Computed values

With RPBE molecular dynamics, we obtain for one impact of a neutral 75 eV Ar atom on p(2×2)-reconstructed Si(100) (initially bare, buckled dimers) after an uptake of 13.5 F atoms nm⁻² (0° incidence (along the normal), aimed 0.1 Å from the top Si atom, passing an F 0.8 Å above the top at 1.30 Å and another F 0.6 Å above the top at 1.50 Å, slab temperature 0 K) (remark: not checked against measurements; one trajectory, not a mean) a number of bonds of the slab remaining broken among retained atoms, after relaxation of 5 and a newly formed bond count in the slab among the atoms that remain, after relaxation of 9.

With r²SCAN molecular dynamics, we obtain for one impact of a neutral 35 eV Ar atom on MgO(100) surface without adsorbates (incident along the normal, aimed at a point 0.1 Å from the middle of the widest gap between the top atoms, on a line that passes 1.40 Å from O at the top and 1.45 Å from Mg at the top, slab at 0 K) (remark: not checked against measurements; one trajectory, not a mean) a substrate broken-bond count (final state) of 0.00.

Calculations on one impact of a neutral 15 eV Ar atom on free monolayer of h-BN (incident along the normal, aimed at a point 0.1 Å from the middle of the widest gap between the top atoms, on a line that passes 1.35 Å from N at the top and 1.38 Å from B at the top, slab at 0 K) with r²SCAN molecular dynamics (remark: not checked against measurements; one trajectory, not a mean) yield a substrate broken-bond count (final state) of 0.00.